DFT results

r2SCAN run on diamond (C), substitutional Ge atom paired with a C vacancy (GeC–VC), μ_tot(q = 0) = 2 μB, μ_tot(q = -1) = 1 μB finished: configuration-coordinate difference ΔQ between the q = 0 and q = -1 equilibrium geometries = 0.17 amu^½ Å, largest atomic displacement between the 0 and -1 charge states = 0.02 angstrom
RPBE//rev-vdW-DF2 run on dissociation of adsorbed N2H4 to adsorbed NH2NH and H on Ru(0001) with 2.5 preadsorbed acetylacetonate ligands per nm², 1.59 nm² cell, acac: acetylacetonate (remark: the barrier may be too high, as the path starts above the reactants' lowest state; any barrier to entering the layer is left out) finished: transition-state energy referenced to the vapor-phase reactant = 0.04 eV
HSE06 on HSE06+D3(BJ) geometries run on non-crystalline Al2O3 on top of a single MoS2 monolayer, S atom (bonded to 3 Mo at 2.38 to 2.40 Å; 3.2 Å from the defect's centre; 1.5 Å into the monolayer MoS2 from the interface) at an O dangling bond (backed by one Al) (charge -1; 1.3 Å into the amorphous Al2O3 from the interface) in a stack (remark: one small model of the interface) finished: ground-state S partial charge from intrinsic atomic orbitals = -0.18 e
harmonic transition-state theory on r²SCAN+rVV10//rev-vdW-DF2 run on reaction Ni(acac)* → Ni(CH3C(O)CHC(CH2)O)* + H* on Ni/Si-terminated NiSi(111), acac: acetylacetonate (remark: the same calculation in rev-vdW-DF2 missed its lab check on barriers; the barrier may be far too high, as the path may not begin at the reactant's lowest pose) finished: log10(k1/s⁻¹), forward step, T = 200 °C = 0.5, log10(k1/s⁻¹), forward step, T = 300 °C = 2.7, log10(k1/s⁻¹), forward step, T = 400 °C = 4.2, log10(k_rev/s⁻¹) at 300 °C, per site at unit coverages = 0.7
r2SCAN run on S at the Σ3 (112)[1-10] symmetric tilt grain boundary in fcc Rh, interstitial, 2.83 solute atoms per nm² finished: smallest distance between an sulfur atom and any rhodium atom = 2.19 angstrom, S solute Bader net charge = -0.35 e, GB expansion along the plane normal, referenced to the clean GB = 0.32 angstrom
r²SCAN + T-matrix and Boltzmann transport run on Si, substitutional Co atom (CoSi), charge state q = 0, spin S = 1/2, defect density 1×10²⁰ cm⁻³ (remark: this method missed its lab check; leaves out scattering by the defect's spin or reorientation; rough, as its electronic state depends on the k-points) finished: kL (T = 200 K) = 53.9 W/m·K, kL (T = 400 K) = 37.1 W/m·K, kL (T = 600 K) = 28.7 W/m·K
r²SCAN+rVV10 run on polar o-phase (Pca21) HfO2 (111) film with 5 layers of metal ions and vacuum on both sides, polar c axis, -1.5% in-plane biaxial strain, 1 OH⁻ on the P+ face and 1 H⁺ on the P− face per 44 Å² (remark: not checked against measurements) finished: relative polar displacement (film center/bulk, along P_bulk) = 101 %, size of the in-plane polar shift between the cation and anion sublattices in the middle of the film = 0.236 angstrom, relative cation–anion displacement at the centre of the film (positive for cations shifted towards the positive surface) = 0.187 angstrom
a collision-limit estimate on ωB97M(2)//PBE0-D3(BJ) run on gas-phase reaction HfBr(OMe)3 → HfBr(OMe)2 + OMe (remark: not checked against measurements) finished: log10 k∞ (s⁻¹), upper bound, 200 °C = -35.2, log10 k∞ (s⁻¹), upper bound, 300 °C = -25.5, log10 k∞ (s⁻¹), upper bound, 400 °C = -18.8
transition-state theory on r²SCAN+rVV10 run on hydrogenated amorphous silicon carbonitride (SiCN:H) with 21% H (modelled as Si46N32C26H28), one HF molecule, at one cell's bottleneck, centred 1.75 Å from the nearest atom of the undisturbed glass, closest contact F to H 1.82 Å (remark: not checked against measurements; the glass is a bond-switching model; for the intact gas, which may also react with the glass; the gas reacts beyond the saddle; one of the path's saddles is unconfirmed, so the barrier may be too low; uncertain by an order of magnitude or more; a real film may be far more permeable) finished: cell-specific log10 permeability (mol/(m s Pa), dilute gas, T = 200 °C) = -18.6, cell-specific log10 permeability (mol/(m s Pa), dilute gas, T = 400 °C) = -17.4
r2SCAN run on excess fluorine atom in a-TaN, in one cell, at the most stable site, with nearby atoms Ta 2.16, Ta 2.16, N 2.50 Å away (remark: a learned potential made the glass) finished: AIM charge of F = -0.80 e, approximate partial volume of F = 2.9 Å³, maximum host-atom displacement (N atom) = 0.17 angstrom
ωB97M-V/SMD//B3LYP-D4 run on the aqueous cleavage of the Si-O bond of Si(OSiH3)(OH)F-OSiH3 (a cluster model of SiO2) by HF2⁻, 3 further explicit waters, etchant at 1 mol/L, associative path (remark: this method missed its lab check) finished: electronic energy of the reactant complex relative to the isolated reactants = -45.5 kJ mol⁻¹, Eel(TS1) − Eel(separated reactants) for Si–F bond formation with 2 H transfers = -40.2 kJ mol⁻¹, relative electronic energy of the adduct intermediate (separated reactants set to zero) = -66.6 kJ mol⁻¹, relative electronic energy of transition state 2 (Si-O scission and H transfer, separated reactants as zero) = -29.5 kJ mol⁻¹, electronic energy of the exit-channel complex relative to the separated-reactant asymptote = -80.9 kJ mol⁻¹
r²SCAN on HSE06 geometries run on aluminum nitride AlN, vacant N site paired with H in an interstitial position (Va_{N}–H_{i}), charge +1, spin 1/2, about C1 symmetry, nucleus: Al with 1 H at 1.79 Å and 3 N at 1.84 to 1.85 Å, 3.43 Å from the atom with the most spin (remark: this charge is never the stable one) finished: ²⁷Al quadrupolar coupling constant = 18.6 MHz, integrated spin magnetization in the atom's Voronoi volume = 0.016 electrons